Computed values

According to DFT (PBEsol), the (10-10) surface of RhNi2Te6 [P-31m] (5.8 Å film) has a surface energy of 0.8 J/m2.
At the HISS level, a (11-20)-oriented surface of BaInTeO6 [P312, No. 149] (10.9 Å thick layer) (remark: doubtful: it includes the strain energy of another functional's geometry) shows a surface energy of 0.9 J/m2.
According to MS-B86bl, a (10-10)-oriented surface of PdAuSb2 [P-3m1, No. 164] (7.4 Å thick layer) (remark: doubtful: it includes the strain energy of another functional's geometry) has a surface energy of 0.5 J/m2.
At the HSEsol level, sulfur-site fluorine (F_S) (next to 2 Hf and 1 Sb) in a sheet of HfSbS4 (1-in-24 replacement) shows a density of states within about 0.4 eV of the Fermi level of 0.157 states/eV per atom.
At the DFT (r2SCAN) level, a (10-10)-oriented film of CoNiGe (thickness: approx. 11 Å, indexing: ordered cell, substitution: Ru for outermost Co) (remark: doubtful) shows a work function of 4.8 eV.
At the hybrid DFT (HSE06) level, tantalum-site selenium (Se_Ta) in beta-TaNO (1-in-8 replacement) shows a lattice constant a of 4.982 Å, a lattice constant b of 5.068 Å, a lattice constant c of 5.200 Å, a mean distance from the doped site to its 7 nearest neighbours of 2.201 Å and a change in volume per atom of 1.804 %.
At the DFT (r2SCAN) level, a 2D sheet of Zr2TaSe6 [C2/m, No. 12] (layer number N = 1) shows a work function of 5.1 eV.
According to DFT (r2SCAN), a (100)-oriented surface of Ge-III (slab thickness 5.9 Å, H-passivated) has a calculated smallest direct gap of 1.656 eV.
At the WC level, a neutral nitrogen-on-phosphorus antisite defect (N_P) in Ga3NP2 [I-4m2, No. 119] (relative to the pure elements, supercell of 30 atoms) (remark: doubtful: it includes the strain energy of another functional's geometry) shows a formation energy of -0.5 eV.
According to vdW-DF-C09, the (100) surface of LaRuIrP2 [P4/nmm] (4.2 Å film) has a work function of 3.6 eV.
According to DFT (r2SCAN), CuAl3 [P-3m1, No. 164] has a density of states within about 0.4 eV of the Fermi level of 0.335 states/eV per atom.
According to BLYP, a (010)-oriented surface of FrLi2As [Pmmn, No. 59] (17.6 Å thick layer) has a surface energy of 0.2 J/m2.
According to hybrid DFT (HSE06), vanadium-site molybdenum (Mo_V) (site 1 of 2) in VSb2Se4 [P-1, No. 2] (1-in-4 replacement) has a density of states within about 0.4 eV of the Fermi level of 0.130 states/eV per atom, a spin polarisation near the Fermi level of -24.23 %, a net spin moment of the cell of 11 μB and a largest spin moment on one atom of 2.688 μB.
According to hybrid DFT (HSE06), a neutral missing phosphorus atom (v_P) (site 1 of 2) in In3Ga3P2Sb4 [Cm, No. 8] (relative to the pure elements, supercell of 36 atoms) (remark: doubtful: it includes the strain energy of another functional's geometry) has a formation energy of 2.1 eV.
At the hybrid DFT (HSE06) level, a (010)-oriented surface of MgSbSe2I [C2/m, No. 12] (6.1 Å thick layer) shows a mean distance to the nearest neighbour of 2.633 Å, a distance between the film's outermost nuclei of 4.108 Å and a shortest distance between two atoms of 2.407 Å.
Experimentally, bulk CdO (Fm-3m) has an optical gap of 2.1 eV (mostly optical data, may exceed electronic gap). According to PBEsol+D3, the (11-20) surface of wurtzite CdO [P63mc] (7.2 Å film) has a calculated band gap of 0.8 eV.